Calculated properties

With DFT (PBEsol), we obtain for cubic ZrOS (+2.25% biaxial strain parallel to (001), zero out-of-plane strain) a reciprocal of the direction-averaged inverse hole effective mass of 0.649 m_e and an average in-plane stress (tensile positive) of 6.533 GPa.